Simulation summary

compound; space group; case; theory; result
BeZnTe2; P3m1, No. 156; -2.25% biaxial strain in the (0001) plane; PET-OMat-S (machine-learned potential); "E_strained − E_unstrained 9.333 meV/atom; mean biaxial stress (tension positive) -2.620 GPa"
ordered InSe0.75S0.25; Cm, No. 8; -; LDA; hole conductivity effective mass (directional harmonic mean) 0.120 mₑ